Q: What does r2SCAN+rVV10 give for monoclinic Ag2TeO2 (space group P21, no. 4)?
A: The formation energy is -0.6 eV/atom.

Q: What does r2SCAN+rVV10 give for IrSb2O5 (space group Cc)?
A: The density is 8.66 g/cm³, the energy above competing phases is 95 meV/atom, the cohesive energy is 4.70 eV/atom and the states at Fermi level is 0.16 per eV per atom.